| Compound | Symmetry | Theory | Result |
|---|---|---|---|
| Nb2O3F3 | R-3m | r²SCAN | net transport spin polarization along the majority-spin direction 0.00 %; lowest plasma frequency ωp along any direction 2.82 eV; largest principal plasma frequency 3.70 eV; bulk resistivity times mean free path, ρ0λ 19.8 10⁻¹⁶ Ω m²; ρ × λ (best axis) 17.7 10⁻¹⁶ Ω m²; ρ × λ (worst-case axis) 25.9 10⁻¹⁶ Ω m² |
| hexagonal W₃O₆(P₂O₇) | P6̄2m, hexagonal | PBEsol | net transport spin polarization along the majority-spin direction 0.00 %; plasma frequency ratio (largest/intermediate) 8.7 |
| orthorhombic TiNiGe | Pnma, orthorhombic | r²SCAN | net transport spin polarization along the majority-spin direction 0.00 %; lowest plasma frequency ωp along any direction 0.72 eV; largest principal plasma frequency 1.18 eV; bulk resistivity times mean free path, ρ0λ 122.9 10⁻¹⁶ Ω m²; ρ × λ (best axis) 83.4 10⁻¹⁶ Ω m²; ρ × λ (worst-case axis) 195.9 10⁻¹⁶ Ω m² |
| Pb4Sb3 | R-3m | r²SCAN | net transport spin polarization along the majority-spin direction 0.00 %; lowest plasma frequency ωp along any direction 3.35 eV; largest principal plasma frequency 5.09 eV; bulk resistivity times mean free path, ρ0λ 20.5 10⁻¹⁶ Ω m²; ρ × λ (best axis) 17.4 10⁻¹⁶ Ω m²; ρ × λ (worst-case axis) 31.8 10⁻¹⁶ Ω m² |
| trigonal CuTeSe | P3m1, trigonal | r²SCAN | net transport spin polarization along the majority-spin direction 0.00 %; lowest plasma frequency ωp along any direction 6.82 eV; largest principal plasma frequency 8.07 eV; bulk resistivity times mean free path, ρ0λ 9.1 10⁻¹⁶ Ω m²; ρ × λ (best axis) 7.7 10⁻¹⁶ Ω m²; ρ × λ (worst-case axis) 10.0 10⁻¹⁶ Ω m² |
| In2Sn2Te3 | R-3m | r²SCAN | net transport spin polarization along the majority-spin direction 0.00 %; lowest plasma frequency ωp along any direction 1.14 eV; largest principal plasma frequency 1.19 eV; bulk resistivity times mean free path, ρ0λ 192.8 10⁻¹⁶ Ω m²; ρ × λ (best axis) 174.9 10⁻¹⁶ Ω m²; ρ × λ (worst-case axis) 203.2 10⁻¹⁶ Ω m² |
| tetragonal Th₂Sn₅N₂ | I4/mmm, tetragonal | r2SCAN+rVV10 | net transport spin polarization along the majority-spin direction 0.00 %; RMS Fermi velocity vF,rms 6.58 10⁵ m/s; lowest plasma frequency ωp along any direction 1.55 eV; bulk resistivity times mean free path, ρ0λ 18.0 10⁻¹⁶ Ω m²; ρ × λ (best axis) 13.0 10⁻¹⁶ Ω m²; ρ × λ (worst-case axis) 75.9 10⁻¹⁶ Ω m² |
| cubic LiTi₃Pd₂O | Fd3̄m, cubic | r²SCAN | net transport spin polarization along the majority-spin direction -8 %; lowest plasma frequency ωp along any direction 1.82 eV; largest principal plasma frequency 1.82 eV; bulk resistivity times mean free path, ρ0λ 24.1 10⁻¹⁶ Ω m²; ρ × λ (best axis) 24.1 10⁻¹⁶ Ω m²; ρ × λ (worst-case axis) 24.1 10⁻¹⁶ Ω m² |
| orthorhombic IrBe₂ | Cmcm, orthorhombic | r2SCAN+rVV10 | net transport spin polarization along the majority-spin direction 0.00 %; RMS Fermi velocity vF,rms 8.46 10⁵ m/s; lowest plasma frequency ωp along any direction 4.57 eV; bulk resistivity times mean free path, ρ0λ 12.5 10⁻¹⁶ Ω m²; ρ × λ (best axis) 7.5 10⁻¹⁶ Ω m²; ρ × λ (worst-case axis) 19.4 10⁻¹⁶ Ω m² |
| rhombohedral Cu₃Se₄ | R3̄m, rhombohedral | r²SCAN | net transport spin polarization along the majority-spin direction 0.00 %; lowest plasma frequency ωp along any direction 2.80 eV; largest principal plasma frequency 3.39 eV; bulk resistivity times mean free path, ρ0λ 16.8 10⁻¹⁶ Ω m²; ρ × λ (best axis) 16.1 10⁻¹⁶ Ω m²; ρ × λ (worst-case axis) 18.5 10⁻¹⁶ Ω m² |
| rhombohedral HgTaS₂ | R3̄m, rhombohedral | r2SCAN+rVV10 | net transport spin polarization along the majority-spin direction 0.00 %; RMS Fermi velocity vF,rms 5.70 10⁵ m/s; lowest plasma frequency ωp along any direction 2.14 eV; bulk resistivity times mean free path, ρ0λ 18.4 10⁻¹⁶ Ω m²; ρ × λ (best axis) 13.9 10⁻¹⁶ Ω m²; ρ × λ (worst-case axis) 52.1 10⁻¹⁶ Ω m² |
| cubic BaInNb₂O₆ | Fm3̄m, cubic | r²SCAN | net transport spin polarization along the majority-spin direction 0.00 %; lowest plasma frequency ωp along any direction 3.79 eV; largest principal plasma frequency 3.79 eV; bulk resistivity times mean free path, ρ0λ 21.2 10⁻¹⁶ Ω m²; ρ × λ (best axis) 21.2 10⁻¹⁶ Ω m²; ρ × λ (worst-case axis) 21.2 10⁻¹⁶ Ω m² |
| 1T-ZrTe₂ | - | r²SCAN | net transport spin polarization along the majority-spin direction 0.00 %; lowest plasma frequency ωp along any direction 0.50 eV; largest principal plasma frequency 1.49 eV; bulk resistivity times mean free path, ρ0λ 126.0 10⁻¹⁶ Ω m²; ρ × λ (best axis) 92.5 10⁻¹⁶ Ω m²; ρ × λ (worst-case axis) 457.5 10⁻¹⁶ Ω m² |
| Ge4S5 | I4/m | r2SCAN+rVV10 | net transport spin polarization along the majority-spin direction 0.00 %; RMS Fermi velocity vF,rms 6.68 10⁵ m/s; lowest plasma frequency ωp along any direction 3.59 eV; bulk resistivity times mean free path, ρ0λ 18.8 10⁻¹⁶ Ω m²; ρ × λ (best axis) 12.1 10⁻¹⁶ Ω m²; ρ × λ (worst-case axis) 25.9 10⁻¹⁶ Ω m² |
| monoclinic Ti₇Pd₉Sb₉ | C2, monoclinic | r²SCAN | net transport spin polarization along the majority-spin direction 38 %; lowest plasma frequency ωp along any direction 0.79 eV; largest principal plasma frequency 1.19 eV; bulk resistivity times mean free path, ρ0λ 71.3 10⁻¹⁶ Ω m²; ρ × λ (best axis) 54.8 10⁻¹⁶ Ω m²; ρ × λ (worst-case axis) 95.9 10⁻¹⁶ Ω m² |
| orthorhombic LiTb₂Ir₂ | Immm, orthorhombic | r2SCAN+rVV10 | net transport spin polarization along the majority-spin direction 0.00 %; RMS Fermi velocity vF,rms 6.10 10⁵ m/s; lowest plasma frequency ωp along any direction 3.64 eV; bulk resistivity times mean free path, ρ0λ 17.7 10⁻¹⁶ Ω m²; ρ × λ (best axis) 14.7 10⁻¹⁶ Ω m²; ρ × λ (worst-case axis) 21.4 10⁻¹⁶ Ω m² |